At the DFT-r2SCAN level, the (3-2-12) face of Pd20Te7 in R-3, #148 shows a surface energy γ of 0.9 J/m2.

At the r2SCAN+rVV10 level, the (201) face of Na2In2GeS6 in Cc, #9 (remark: perhaps lowered by a distortion) shows a surface energy γ of 0.5 J/m2.